Computed values

- Ga6Cd3Zn2LiBa3 [No. 5]: DFT-HSE06 (remark: doubtful: it includes the strain energy of another functional's geometry) energy of mixing from BaZnCdGa2 and BaLiCdGa2 in the Imm2 structure -0.532 meV/atom